Calculations on monoclinic PdNi₃Ge₂Si₂ (Pm, no. 6) (+3% uniaxial deformation along [001], cell otherwise fixed) with PBEsol yield an avg. NN distance r_NN of 2.340 Å, a min. Si–1NN distance of 2.306 Å and a maximum first-shell bond length around silicon of 2.855 Å.
With PBEsol, we obtain for D022 ZrAl₃ (constrained to the ZrGa₃ lattice) an avg. NN distance r_NN of 2.732 Å and an avg. NN distance at the Al site (12 neighbors) of 2.892 Å.
With PBE+D3(BJ), we obtain for trigonal SiSSe (P3m1, no. 156) (shear strain of +2.25% between the [11̄00] and [0001] directions) an avg. NN distance r_NN of 2.370 Å, a min. Se–1NN distance of 2.427 Å and a maximum first-shell bond length around selenium of 2.432 Å.
Calculations on SrZrO3 (Pnma) (+2.25% biaxial strain in the (001) plane, other dimensions held) with PBEsol yield an avg. NN distance r_NN of 2.201 Å, a min. O–1NN distance of 2.110 Å and a maximum first-shell bond length around oxygen of 2.130 Å.
With PBE, we obtain for orthorhombic WTiC (Pna2₁, no. 33) (+1.5% (001) biaxial strain, out-of-plane dimension fixed) an avg. NN distance r_NN of 2.129 Å, a min. W–1NN distance of 2.124 Å and a maximum first-shell bond length around tungsten of 2.151 Å.
With rev-vdW-DF2, we obtain for trigonal TiTeSe (P3m1, no. 156) (constrained to the PdTeSe lattice) an avg. NN distance r_NN of 2.609 Å and an avg. NN distance at the Ti site (6 neighbors) of 2.647 Å.
Calculations on orthorhombic BaTiO₂S (Pmm2, no. 25) (-2.4% (010) biaxial strain, out-of-plane dimension fixed) with PBEsol yield an avg. NN distance r_NN of 2.146 Å, a min. Ba–1NN distance of 2.947 Å and a maximum first-shell bond length around barium of 3.061 Å.
With rev-vdW-DF2, we obtain for monoclinic AgGaSeTe (Cm, no. 8) (constrained to the InGaSeTe lattice) an avg. NN distance r_NN of 2.639 Å and an avg. NN distance at the Ag site (4 neighbors) of 2.799 Å.